Simulation summary

DFT (r2SCAN) predicts that Na on Mg's site in MgZn3Se4 [P-43m] (an ordered alloy) has a nearest-neighbor Na-Se distance (charge state 0) of 2.67 Å and a displacement of Na from the lattice site in charge state 0 of 0.17 Å.
binary-encounter-Bethe (BEB) theory on G0W0 levels//ωB97X-D3(BJ) gives gaseous P(tBu)Cl2 (name: (tert-butyl)dichlorophosphine) (remark: not checked against measurements) an electron energy E_max at peak ionization cross section of 70 eV.